DFT results

Ga4HgP4Se (space group R3m), lattice parameters set to HgGa4As4Se values / DFT-HSE06 / calculated E_g^dir 1.059 eV
TaLuN2O (space group Fmm2) / TASK / calculated E_g^dir 2.585 eV
GeSi2 (space group I41/amd), +1% uniaxial strain along [100] / DFT-HSE06 / calculated E_g^dir 0.983 eV
AlB2N3 (space group I-4m2), +0.5% (001) biaxial strain / DFT-PBEsol / calculated E_g^dir 3.393 eV
NaBiSSe (space group R3m) / DSH / calculated E_g^dir 2.229 eV
AlGaInYAs4 (space group Pm) / DFT-HSE06 / calculated E_g^dir 1.351 eV / hole conductivity effective mass (directional harmonic mean) 0.761 mₑ
ZnMg3O4 (space group Pm-3m), pressure: 10 GPa / HSEsol / calculated E_g^dir 5.710 eV
Al3Ga2InP6 (space group P-4m2), pressure: 1.5 GPa / sX-LDA / calculated E_g^dir 1.878 eV
Al3CuAs2S2 (space group P-4m2) / DFT-r2SCAN / calculated E_g^dir 1.624 eV
CdMgTe2 (space group P-4m2), pressure: 0.5 GPa / DFT-HSE06 / calculated E_g^dir 2.351 eV
Cd2PbTe3 (space group Cc) / DFT-HSE06 / calculated E_g^dir 2.152 eV
SnMgBr6 (space group R-3), +1.5% (0001) biaxial strain / DFT-PBEsol / calculated E_g^dir 1.141 eV
GaCd2LiS4 (space group I-42m), -3% (001) biaxial strain / HSE03 / calculated E_g^dir 2.796 eV / E_strain 6.739 meV atom⁻¹ / direction-averaged in-plane stress σ_ip (positive for tension) -1.620 GPa
Sn2ZrS2Se4 (space group C2/m), pressure: 2 GPa / HSE06+D3(BJ) / calculated E_g^dir 1.104 eV
Mg4OTe3 (space group R3m) / DFT-r2SCAN / calculated E_g^dir 1.302 eV
CsAuZnSe2 (space group Cmme), +2.25% shear strain between [001] and [100] / HSE12 / calculated E_g^dir 3.140 eV
BaO (space group P63/mmc) / DFT-r2SCAN / calculated E_g^dir 2.524 eV [lab value: BaO (NaCl type, Fm-3m): smallest direct gap = 3.98 eV (single crystal, 2 K, direct gap at X point)]
Y2MgTe4 (space group R-3m) / HSE06+D3 / calculated E_g^dir 2.644 eV
tetragonal scheelite VBiO4 / CAM-B3LYP / calculated E_g^dir 6.476 eV
Mg2SrPAs (space group P3m1), lattice parameters set to CaMg2PAs values / evGW0@r2SCAN / calculated E_g^dir 3.313 eV
CaK2Cl4 (space group C2/m) / DD-RSH-CAM / calculated E_g^dir 8.763 eV
GaInBP3 (space group P63mc), -3% (0001) biaxial strain / GAM / calculated E_g^dir 0.369 eV
Ti2Pt2SnSi (space group P-4m2), on the lattice of Ti2Pt2GeSi / DFT-HSE06 / calculated E_g^dir 1.619 eV
In2Li2S3Se (space group C2) / DFT-PBEsol / calculated E_g^dir 1.964 eV